{"compound": "Sr2MgReO6", "space_group": "C2/m", "method": "r²SCAN", "magnon stiffness constant D [meV Å²]": 652, "exchange stiffness [pJ/m]": 2.1}
{"compound": "Ba3W2O9", "space_group": "R-3c", "system": "W vacancy", "method": "r2SCAN with HSE06 band edges", "transition level ε(+4/+3) measured from the VBM [eV]": 0.69, "transition level ε(+3/+2) measured from the VBM [eV]": 0.97}
{"compound": "tetragonal AlZn2AgSe4", "space_group": "I-42m", "system": "manganese replacing zinc, in the growth limit that most favours this defect", "method": "r2SCAN with HSE06 band edges", "remark": "further charges may be stable", "E_form at the VBM (q = +2) [eV]": 0.70, "E_form at the VBM (q = 0) [eV]": -0.02}
{"compound": "monoclinic AlAgMg5", "space_group": "C2/c", "method": "r²SCAN", "interstitial electron count per f.u.": 0.23}